Relaxed structures from a DFT study of one P atom on free-standing pristine monolayer 1H-WSe2

They can include metastable forms, forms that only their symmetry keeps from distorting, and reference structures, such as a clean host or a free molecule. Many lattices were held, and may come from another functional. Learned potentials proposed many of the starting structures, and made any amorphous part.

A sheet (1 P, 54 Se and 27 W atoms, net moment 3 μB), relaxed in r2SCAN+rVV10:
82
Lattice="14.869 8.5846 0 -14.869 8.5846 0 0 0 17" pbc="T T F"
Se -1.653 0.954 5.329
Se 1.651 0.954 5.328
Se -6.61 3.816 5.33
Se -3.306 3.816 5.329
Se -0.001 3.815 5.33
Se 3.303 3.817 5.328
Se 6.608 3.816 5.329
Se -11.567 6.677 5.33
Se -8.262 6.677 5.33
Se -4.958 6.677 5.33
Se -1.653 6.676 5.33
Se 1.651 6.676 5.33
Se 4.956 6.677 5.329
Se 8.26 6.677 5.33
Se 11.564 6.677 5.33
Se -9.912 9.538 5.328
Se -6.609 9.538 5.329
Se -3.305 9.537 5.33
Se -0.001 9.537 5.33
Se 3.303 9.537 5.329
Se 6.607 9.538 5.33
Se 9.91 9.538 5.328
Se -4.957 12.4 5.33
Se -1.654 12.398 5.329
Se 1.651 12.399 5.329
Se 4.955 12.4 5.33
Se -0.001 15.262 5.33
W -3.308 1.908 6.99
W 0 1.907 6.993
W 3.305 1.909 6.989
W -8.262 4.769 6.993
W -4.957 4.769 6.992
W -1.653 4.769 6.993
W 1.651 4.769 6.992
W 4.956 4.77 6.992
W 8.26 4.769 6.993
W -13.218 7.632 6.993
W -9.914 7.631 6.992
W -6.609 7.631 6.993
W -3.305 7.63 6.993
W -0.001 7.63 6.993
W 3.303 7.63 6.992
W 6.608 7.631 6.993
W 9.912 7.631 6.993
W 13.216 7.631 6.994
W -8.261 10.492 6.992
W -4.957 10.492 6.993
W -1.653 10.491 6.992
W 1.651 10.491 6.992
W 4.955 10.492 6.993
W 8.259 10.492 6.992
W -3.305 13.354 6.993
W -0.002 13.351 6.99
W 3.303 13.353 6.993
Se -1.655 0.956 8.652
Se 1.654 0.956 8.654
Se -6.61 3.815 8.655
Se -3.306 3.815 8.655
Se -0.001 3.815 8.657
Se 3.304 3.815 8.654
Se 6.608 3.815 8.655
Se -11.566 6.677 8.657
Se -8.262 6.677 8.655
Se -4.957 6.677 8.656
Se -1.653 6.676 8.656
Se 1.651 6.676 8.655
Se 4.955 6.677 8.655
Se 8.26 6.677 8.656
Se 11.564 6.677 8.657
Se -9.914 9.539 8.654
Se -6.609 9.538 8.656
Se -3.305 9.538 8.656
Se -0.001 9.537 8.655
Se 3.303 9.538 8.655
Se 6.607 9.538 8.655
Se 9.911 9.539 8.655
Se -4.957 12.4 8.656
Se -1.653 12.399 8.655
Se 1.65 12.399 8.655
Se 4.955 12.4 8.656
Se -0.001 15.259 8.653
P -0.005 0.019 11.672

A sheet (1 P, 54 Se and 27 W atoms, net moment 3 μB), relaxed in r2SCAN+rVV10:
82
Lattice="14.869 8.5846 0 -14.869 8.5846 0 0 0 17" pbc="T T F"
Se -1.653 0.955 5.3
Se 1.65 0.955 5.3
Se -6.609 3.815 5.3
Se -3.305 3.816 5.3
Se -0.001 3.815 5.3
Se 3.303 3.816 5.299
Se 6.607 3.816 5.299
Se -11.566 6.677 5.299
Se -8.262 6.677 5.299
Se -4.957 6.677 5.299
Se -1.653 6.676 5.299
Se 1.651 6.676 5.299
Se 4.955 6.677 5.299
Se 8.26 6.677 5.299
Se 11.564 6.677 5.299
Se -9.914 9.539 5.299
Se -6.609 9.538 5.299
Se -3.305 9.538 5.299
Se -0.001 9.537 5.299
Se 3.303 9.538 5.3
Se 6.607 9.538 5.299
Se 9.912 9.539 5.3
Se -4.958 12.4 5.298
Se -1.653 12.399 5.298
Se 1.651 12.399 5.299
Se 4.956 12.399 5.299
Se -0.001 15.261 5.299
W -3.306 1.908 6.962
W -0.002 1.908 6.964
W 3.304 1.908 6.961
W -8.262 4.769 6.962
W -4.957 4.77 6.963
W -1.654 4.77 6.962
W 1.651 4.77 6.962
W 4.955 4.769 6.962
W 8.26 4.769 6.962
W -13.219 7.63 6.962
W -9.914 7.631 6.962
W -6.609 7.631 6.962
W -3.305 7.63 6.962
W -0.001 7.63 6.962
W 3.303 7.63 6.962
W 6.607 7.63 6.962
W 9.912 7.631 6.962
W 13.216 7.631 6.962
W -8.261 10.492 6.962
W -4.957 10.492 6.961
W -1.653 10.492 6.961
W 1.65 10.491 6.962
W 4.955 10.492 6.962
W 8.259 10.492 6.963
W -3.306 13.353 6.961
W -0.001 13.353 6.962
W 3.303 13.353 6.962
Se 1.653 0.953 8.625
Se -6.609 3.815 8.625
Se -3.305 3.816 8.626
Se -0.001 3.817 8.624
Se 3.303 3.816 8.626
Se 6.608 3.815 8.625
Se -11.566 6.676 8.625
Se -8.262 6.677 8.625
Se -4.957 6.677 8.625
Se -1.653 6.677 8.625
Se 1.651 6.676 8.626
Se 4.955 6.676 8.625
Se 8.26 6.676 8.625
Se 11.564 6.676 8.625
Se -9.913 9.539 8.625
Se -6.609 9.539 8.625
Se -3.305 9.538 8.624
Se -0.001 9.538 8.625
Se 3.303 9.538 8.625
Se 6.607 9.538 8.626
Se 9.912 9.538 8.625
Se 13.214 9.538 8.626
Se -4.957 12.399 8.624
Se -1.653 12.399 8.624
Se 1.651 12.399 8.625
Se 4.955 12.4 8.625
Se -0.001 15.261 8.625
P 0.002 1.928 11.702

A sheet (1 P, 54 Se and 27 W atoms, net moment 1 μB), relaxed in r2SCAN+rVV10:
82
Lattice="14.869 8.5846 0 -14.869 8.5846 0 0 0 17" pbc="T T F"
Se -1.632 0.966 5.825
Se -6.591 3.828 5.795
Se -3.29 3.842 5.773
Se 0.022 3.834 5.785
Se 3.322 3.826 5.799
Se 6.627 3.827 5.794
Se -11.548 6.69 5.799
Se -8.244 6.689 5.794
Se -4.941 6.692 5.793
Se -1.633 6.687 5.799
Se 1.672 6.691 5.793
Se 4.975 6.688 5.794
Se 8.279 6.688 5.798
Se -13.191 9.549 5.786
Se -9.891 9.55 5.794
Se -6.591 9.55 5.797
Se -3.286 9.549 5.793
Se 0.018 9.548 5.793
Se 3.322 9.549 5.796
Se 6.622 9.55 5.793
Se 9.917 9.547 5.779
Se -4.941 12.407 5.793
Se -1.634 12.41 5.794
Se 1.673 12.407 5.792
Se 4.974 12.412 5.793
Se -3.297 15.261 5.776
Se 0.031 15.261 5.771
W -3.326 1.953 7.437
W -1.625 16.173 7.434
W 0.055 1.941 7.457
W -8.245 4.782 7.457
W -4.932 4.783 7.454
W -1.637 4.769 7.455
W 1.665 4.787 7.456
W 4.977 4.782 7.458
W -13.211 7.645 7.455
W -9.892 7.645 7.458
W -6.592 7.641 7.458
W -3.289 7.643 7.457
W 0.022 7.643 7.458
W 3.324 7.641 7.458
W 6.625 7.644 7.457
W 9.94 7.647 7.452
W -11.544 10.496 7.457
W -8.243 10.505 7.459
W -4.937 10.502 7.458
W -1.634 10.501 7.456
W 1.668 10.503 7.457
W 4.974 10.506 7.458
W 8.276 10.499 7.454
W -6.59 13.362 7.458
W -3.291 13.366 7.453
W 0.024 13.369 7.452
W 3.322 13.362 7.457
Se -1.643 0.957 9.054
Se -6.589 3.827 9.115
Se -3.289 3.826 9.125
Se 0.021 3.834 9.126
Se 3.321 3.826 9.116
Se 6.627 3.828 9.122
Se -11.552 6.69 9.116
Se -8.244 6.687 9.122
Se -4.939 6.688 9.12
Se -1.634 6.683 9.116
Se 1.671 6.69 9.122
Se 4.976 6.688 9.122
Se 8.285 6.691 9.115
Se -13.191 9.548 9.128
Se -9.892 9.55 9.123
Se -6.59 9.549 9.121
Se -3.285 9.549 9.121
Se 0.017 9.549 9.121
Se 3.322 9.55 9.12
Se 6.625 9.551 9.12
Se 9.929 9.555 9.12
Se -4.938 12.41 9.12
Se -1.633 12.412 9.114
Se 1.669 12.411 9.119
Se 4.974 12.413 9.121
Se -3.282 15.269 9.119
Se 0.014 15.271 9.124
P -1.557 0.996 11.229

A sheet (1 P, 54 Se and 27 W atoms, net moment 1 μB), relaxed in r2SCAN+rVV10:
82
Lattice="14.869 8.5846 0 -14.869 8.5846 0 0 0 17" pbc="T T F"
Se -1.654 0.954 5.883
Se -6.61 3.816 5.909
Se -3.306 3.825 5.89
Se -0.004 3.844 5.876
Se 3.305 3.816 5.898
Se 6.605 3.812 5.906
Se -8.261 6.676 5.912
Se -4.96 6.681 5.908
Se -1.657 6.684 5.908
Se 1.651 6.681 5.909
Se 4.951 6.678 5.907
Se 8.254 6.675 5.908
Se -13.198 9.523 5.882
Se -9.911 9.536 5.909
Se -6.61 9.537 5.912
Se -3.307 9.538 5.911
Se -0.001 9.541 5.91
Se 3.302 9.54 5.912
Se 6.599 9.538 5.907
Se 9.893 9.532 5.875
Se -4.962 12.394 5.908
Se -1.653 12.399 5.906
Se 1.653 12.397 5.909
Se 4.953 12.4 5.912
Se -3.325 15.247 5.871
Se 0.01 15.257 5.893
Se 3.309 15.255 5.908
W 0.021 1.929 7.529
W 11.539 10.484 7.537
W -1.68 16.196 7.536
W 3.297 1.91 7.56
W -4.95 4.772 7.564
W -1.649 4.767 7.561
W 1.649 4.761 7.559
W 4.952 4.769 7.568
W 8.255 4.765 7.568
W -13.213 7.632 7.565
W -9.915 7.629 7.573
W -6.61 7.63 7.575
W -3.309 7.629 7.573
W -0.004 7.633 7.572
W 3.302 7.631 7.573
W 6.602 7.631 7.569
W 9.924 7.637 7.554
W -8.262 10.491 7.573
W -4.958 10.491 7.574
W -1.656 10.494 7.571
W 1.651 10.492 7.575
W 4.954 10.493 7.575
W 8.264 10.482 7.562
W -3.308 13.364 7.562
W 0.002 13.357 7.564
W 3.3 13.353 7.575
W 6.607 13.352 7.573
P -1.612 0.964 9.006
Se 1.631 0.96 9.222
Se -3.297 3.791 9.22
Se -0.007 3.799 9.225
Se 3.298 3.813 9.229
Se 6.604 3.816 9.234
Se -11.57 6.68 9.237
Se -8.263 6.675 9.237
Se -4.957 6.671 9.237
Se -1.653 6.67 9.232
Se 1.648 6.667 9.229
Se 4.954 6.674 9.234
Se 8.268 6.682 9.222
Se 11.569 6.693 9.228
Se -9.924 9.542 9.23
Se -6.611 9.539 9.238
Se -3.305 9.538 9.237
Se -0.004 9.539 9.237
Se 3.303 9.537 9.238
Se 6.612 9.537 9.232
Se 9.929 9.536 9.226
Se -4.956 12.406 9.23
Se -1.655 12.409 9.228
Se 1.645 12.404 9.237
Se 4.955 12.4 9.238
Se 8.268 12.393 9.226
Se -0.02 15.28 9.219
Se -1.589 0.97 11.129

A sheet (1 P, 54 Se and 27 W atoms, net moment 1 μB), relaxed in r2SCAN+rVV10:
82
Lattice="14.869 8.5846 0 -14.869 8.5846 0 0 0 17" pbc="T T F"
Se -1.689 1.234 6.747
Se -3.304 4.054 6.748
Se 8.105 6.554 6.744
Se -6.561 3.787 6.838
Se 3.294 3.788 6.834
Se 0.015 3.891 6.819
Se -8.217 6.644 6.834
Se 4.925 6.642 6.837
Se -4.956 6.739 6.832
Se 1.667 6.686 6.831
Se -1.619 6.759 6.828
Se -9.91 9.492 6.834
Se -6.62 9.527 6.822
Se 3.351 9.516 6.827
Se 6.661 9.499 6.838
Se -3.298 9.557 6.841
Se 0.043 9.554 6.839
Se -8.309 12.332 6.83
Se -5 12.354 6.834
Se -1.638 12.365 6.827
Se 1.725 12.36 6.829
Se 5.017 12.354 6.842
Se -3.394 15.149 6.841
Se 0.112 15.148 6.814
Se 3.423 15.19 6.778
Se -13.186 9.505 6.852
Se 10.023 9.452 6.919
W 0.006 2.017 8.5
W -3.257 2.32 8.5
W -8.204 4.738 8.5
W 4.933 4.729 8.5
W -4.947 4.843 8.5
W 1.663 4.785 8.5
W -1.641 4.874 8.5
W 9.639 7.348 8.5
W -9.871 7.579 8.5
W -6.605 7.647 8.5
W 3.308 7.623 8.5
W 6.585 7.574 8.5
W -3.288 7.667 8.5
W 0.035 7.659 8.5
W 11.955 8.395 8.5
W -8.272 10.442 8.5
W 5.007 10.443 8.5
W -11.54 10.469 8.5
W -4.987 10.471 8.5
W -1.626 10.494 8.5
W 1.721 10.475 8.5
W 8.304 10.462 8.5
W -3.312 13.227 8.5
W 0.045 13.232 8.5
W -6.685 13.298 8.5
W 3.374 13.33 8.5
W 1.862 16.076 8.5
P -0.545 16.594 8.5
Se -13.186 9.505 10.148
Se 10.023 9.452 10.081
Se -6.561 3.786 10.162
Se 3.294 3.788 10.166
Se 0.015 3.891 10.181
Se -8.217 6.644 10.166
Se 4.925 6.642 10.163
Se -4.956 6.739 10.168
Se 1.667 6.686 10.169
Se -1.619 6.759 10.172
Se -9.91 9.492 10.166
Se -6.62 9.527 10.179
Se 3.351 9.516 10.172
Se 6.661 9.499 10.162
Se -3.298 9.557 10.16
Se 0.043 9.554 10.161
Se -8.309 12.332 10.17
Se -5 12.354 10.167
Se -1.638 12.366 10.174
Se 1.726 12.36 10.171
Se 5.018 12.354 10.158
Se -3.394 15.149 10.159
Se 0.112 15.148 10.186
Se 3.423 15.19 10.221
Se -1.689 1.233 10.253
Se -3.304 4.054 10.252
Se 8.105 6.554 10.256

A sheet (1 P, 54 Se and 27 W atoms, net moment 1 μB), relaxed in r2SCAN+rVV10:
82
Lattice="14.869 8.5846 0 -14.869 8.5846 0 0 0 17" pbc="T T F"
Se 0 3.975 6.732
Se -11.431 6.6 6.727
Se 11.426 6.597 6.731
Se -6.591 3.805 6.836
Se -3.298 3.849 6.843
Se 3.301 3.846 6.842
Se 6.589 3.804 6.837
Se -8.216 6.662 6.839
Se -4.947 6.681 6.834
Se -1.66 6.725 6.839
Se 1.658 6.726 6.84
Se 4.943 6.682 6.831
Se 8.214 6.659 6.838
Se -9.893 9.52 6.846
Se -6.611 9.527 6.829
Se -3.316 9.546 6.831
Se 3.312 9.545 6.829
Se 6.608 9.527 6.832
Se 9.884 9.516 6.841
Se -13.142 9.574 6.838
Se -0.001 9.56 6.837
Se -4.996 12.369 6.839
Se -1.681 12.387 6.842
Se 1.677 12.391 6.846
Se 4.991 12.369 6.84
Se 0.007 15.178 6.838
Se -1.726 0.996 6.853
P -0.003 0.002 8.497
W 3.35 1.939 8.5
W 0.023 2.257 8.5
W -8.232 4.752 8.5
W -4.952 4.782 8.5
W -1.621 4.822 8.5
W 1.625 4.817 8.501
W 4.95 4.785 8.5
W 8.228 4.753 8.5
W -12.917 7.458 8.5
W -9.89 7.579 8.5
W -6.586 7.634 8.5
W 6.583 7.627 8.5
W 9.881 7.578 8.499
W -3.313 7.653 8.501
W -0.003 7.666 8.501
W 3.315 7.656 8.5
W -8.248 10.48 8.5
W -4.973 10.471 8.5
W -1.67 10.489 8.5
W 1.668 10.487 8.501
W 4.964 10.47 8.5
W 8.25 10.481 8.5
W 11.49 10.531 8.499
W -0.005 13.298 8.5
W -3.36 13.354 8.499
W 3.36 13.36 8.5
W -1.944 16.021 8.499
Se 13.143 9.579 10.144
Se -6.592 3.805 10.163
Se -3.299 3.848 10.157
Se 3.301 3.846 10.158
Se 6.589 3.804 10.163
Se -8.217 6.662 10.161
Se -4.947 6.681 10.167
Se -1.661 6.724 10.162
Se 1.659 6.725 10.161
Se 4.944 6.682 10.17
Se 8.214 6.659 10.161
Se -9.893 9.521 10.155
Se -6.611 9.528 10.172
Se -3.315 9.546 10.169
Se 3.312 9.545 10.172
Se 6.609 9.528 10.167
Se 9.884 9.515 10.158
Se -13.143 9.574 10.161
Se -0.001 9.56 10.164
Se -4.995 12.37 10.16
Se -1.682 12.387 10.157
Se 1.677 12.392 10.154
Se 4.991 12.369 10.16
Se 0.006 15.179 10.16
Se 0 3.974 10.268
Se -11.432 6.6 10.273
Se 11.426 6.597 10.267

A sheet (1 P, 54 Se and 27 W atoms, net moment 1 μB), relaxed in r2SCAN+rVV10:
82
Lattice="14.869 8.5846 0 -14.869 8.5846 0 0 0 17" pbc="T T F"
P -2.802 1.618 6.312
Se -0.958 0.555 6.741
Se 0.007 3.846 7.175
Se -3.427 4.016 7.204
Se -13.015 9.512 7.223
Se 9.676 9.546 7.205
Se 0.124 15.101 7.223
Se -3.327 15.241 7.175
Se 3.33 3.822 7.284
Se 6.597 3.812 7.311
Se -6.682 3.858 7.332
Se -11.507 6.645 7.317
Se -5.009 6.739 7.319
Se -1.669 6.734 7.268
Se 1.651 6.702 7.281
Se 4.937 6.684 7.309
Se 8.203 6.664 7.268
Se -9.862 9.532 7.326
Se 3.288 9.541 7.336
Se -6.618 9.552 7.336
Se -3.319 9.553 7.308
Se -0.002 9.551 7.31
Se 6.528 9.554 7.32
Se -4.978 12.39 7.281
Se -1.645 12.376 7.284
Se 1.684 12.361 7.326
Se -8.267 6.688 7.355
Se 4.944 12.401 7.355
W -3.49 2.015 8.738
W 0.091 1.885 8.753
W -1.587 16.149 8.753
W -1.672 4.768 8.854
W 1.635 4.768 8.904
W -13.19 7.616 8.914
W 9.904 7.65 8.854
W -3.312 13.371 8.904
W -8.29 4.787 9.024
W -5.013 4.833 8.978
W 4.95 4.779 8.969
W 8.253 4.776 8.951
W -9.907 7.641 9.009
W -3.324 7.648 8.967
W -0.009 7.635 8.95
W 3.288 7.624 8.979
W 6.584 7.64 8.968
W -6.626 7.662 9.015
W -11.521 10.499 8.962
W -8.255 10.512 9.001
W -4.958 10.511 8.979
W -1.663 10.494 8.969
W 1.639 10.479 9.001
W 4.921 10.493 9.016
W 8.177 10.51 8.979
W 0.016 13.314 8.962
W 3.299 13.345 9.009
Se -1.712 0.989 10.234
Se 1.617 0.966 10.546
Se -0.034 3.749 10.491
Se -3.311 3.81 10.529
Se 11.606 6.741 10.491
Se 9.914 9.548 10.53
Se -0.027 15.287 10.546
Se 3.269 3.832 10.608
Se 6.61 3.85 10.642
Se -1.66 6.631 10.579
Se 1.62 6.642 10.608
Se -11.593 6.694 10.644
Se 4.947 6.676 10.64
Se 8.297 6.707 10.579
Se -3.307 9.547 10.639
Se -0.029 9.521 10.642
Se -4.942 12.446 10.608
Se -1.684 12.423 10.607
Se -6.623 3.825 10.665
Se -8.272 6.697 10.688
Se -4.959 6.706 10.662
Se 3.275 9.514 10.669
Se 6.582 9.528 10.663
Se -9.914 9.56 10.665
Se -6.601 9.577 10.668
Se 1.633 12.392 10.665
Se 4.934 12.401 10.688

A sheet (1 P, 54 Se and 27 W atoms, net moment 1 μB), relaxed in r2SCAN+rVV10:
82
Lattice="14.869 8.5846 0 -14.869 8.5846 0 0 0 17" pbc="T T F"
Se 11.362 6.574 6.622
Se -6.592 3.814 6.809
Se -3.297 3.848 6.83
Se 6.568 3.795 6.815
Se 0.003 3.909 6.785
Se -11.441 6.607 6.77
Se 8.169 6.649 6.78
Se -8.211 6.66 6.819
Se -4.932 6.688 6.813
Se -1.65 6.707 6.841
Se 1.64 6.701 6.846
Se 4.911 6.669 6.811
Se -9.909 9.522 6.842
Se -6.613 9.525 6.809
Se 3.293 9.544 6.824
Se 6.59 9.526 6.799
Se 9.88 9.532 6.796
Se -3.296 9.555 6.824
Se -0.004 9.565 6.849
Se -5 12.358 6.807
Se 4.983 12.373 6.825
Se -1.693 1.024 6.854
Se 3.278 3.818 6.853
Se -13.182 9.534 6.935
Se -1.641 12.421 6.86
Se 1.663 12.41 6.875
Se 0 15.217 6.93
W 12.792 7.504 8.384
W 9.827 7.581 8.435
W -8.23 4.751 8.481
W -4.95 4.786 8.482
W -1.635 4.803 8.511
W 1.625 4.802 8.522
W 4.936 4.776 8.49
W 8.217 4.754 8.461
W -9.85 7.588 8.499
W -6.576 7.628 8.48
W 3.298 7.645 8.494
W 6.564 7.619 8.465
W -3.306 7.655 8.492
W -0.006 7.66 8.509
W -11.515 10.514 8.529
W -8.254 10.475 8.485
W -4.973 10.47 8.479
W -1.668 10.512 8.507
W 1.669 10.491 8.509
W 4.964 10.469 8.482
W 8.242 10.48 8.461
W 11.5 10.522 8.476
W 3.375 13.342 8.517
W -3.376 13.371 8.455
W -0.008 2.176 8.559
W -12.904 7.454 8.574
W 0.018 13.335 8.562
P -0.067 17.048 8.766
Se 6.593 3.806 10.141
Se 8.197 6.657 10.124
Se 6.609 9.518 10.136
Se 9.861 9.503 10.114
Se -5 12.382 10.124
Se 8.279 12.38 10.137
Se -3.319 3.834 10.15
Se 3.307 3.847 10.175
Se 11.402 6.616 10.198
Se -8.187 6.652 10.151
Se -4.941 6.683 10.154
Se -1.666 6.718 10.166
Se 1.653 6.721 10.17
Se 4.94 6.679 10.153
Se -9.866 9.517 10.165
Se -6.606 9.527 10.152
Se 3.319 9.539 10.165
Se -13.111 9.58 10.227
Se -3.319 9.554 10.161
Se -0.008 9.566 10.17
Se 13.087 9.573 10.188
Se -1.702 12.428 10.161
Se 1.702 12.376 10.185
Se 5.014 12.354 10.158
Se -0.011 3.955 10.28
Se -11.351 6.587 10.279
Se 0.26 15.14 10.378

A sheet (1 P, 54 Se and 27 W atoms, net moment 1 μB), relaxed in r2SCAN+rVV10:
82
Lattice="14.869 8.5846 0 -14.869 8.5846 0 0 0 17" pbc="T T F"
Se -3.608 14.921 6.455
Se -1.496 1.299 6.83
Se 8.073 6.566 6.763
Se -6.546 3.788 6.902
Se -3.261 3.892 6.93
Se -11.577 6.682 6.939
Se -8.249 6.653 6.933
Se -4.94 6.667 6.945
Se 1.657 6.709 6.944
Se 4.902 6.659 6.905
Se 10.101 9.423 6.891
Se -6.628 9.487 6.916
Se -3.305 9.512 6.919
Se 0.019 9.545 6.93
Se 6.647 9.525 6.87
Se 3.314 9.555 6.901
Se -8.328 12.328 6.9
Se -5.048 12.277 6.866
Se -1.617 12.357 6.881
Se 1.652 12.434 6.935
Se 4.972 12.406 6.916
Se 3.29 3.803 6.962
Se 0.059 3.927 6.976
Se -1.632 6.701 6.96
Se -9.93 9.506 6.956
Se -0.168 15.316 7.028
Se -13.204 9.538 7.064
W 12.326 7.926 7.942
W 9.725 7.374 8.425
W -3.35 13.297 8.443
W 8.189 4.734 8.52
W 6.59 7.599 8.529
W 8.334 10.436 8.523
W 4.991 10.478 8.548
W -3.18 2.027 8.594
W -4.927 4.759 8.604
W -1.623 4.821 8.647
W 1.693 4.838 8.645
W 4.949 4.759 8.589
W -9.898 7.594 8.614
W -6.601 7.61 8.598
W -3.296 7.639 8.608
W 0.016 7.663 8.615
W 3.308 7.664 8.584
W -8.26 10.448 8.593
W -4.981 10.445 8.573
W -1.659 10.49 8.573
W 1.679 10.511 8.581
W -0.028 13.322 8.604
W 6.652 13.317 8.571
W 3.324 13.367 8.599
W 0.07 2.12 8.718
W -11.513 10.507 8.656
W 1.731 16.137 8.707
P 14.281 8.297 9.183
Se 11.569 6.703 9.975
Se 9.978 9.391 10.096
Se 8.186 6.61 10.227
Se 4.961 6.691 10.229
Se 6.67 9.517 10.183
Se 3.347 9.568 10.238
Se 8.299 12.314 10.221
Se -8.263 12.371 10.236
Se -4.976 12.405 10.172
Se -1.72 12.414 10.198
Se 4.998 12.367 10.226
Se 3.345 3.849 10.3
Se -3.29 3.865 10.323
Se -11.475 6.63 10.334
Se -8.225 6.623 10.255
Se -4.95 6.669 10.264
Se -1.642 6.737 10.291
Se 1.687 6.757 10.287
Se -9.866 9.503 10.286
Se -6.604 9.515 10.263
Se -3.309 9.552 10.253
Se 0.011 9.584 10.251
Se 1.672 12.393 10.255
Se 0.064 3.991 10.369
Se -13.102 9.583 10.364
Se -1.575 1.261 10.545
Se 0.097 15.119 10.474
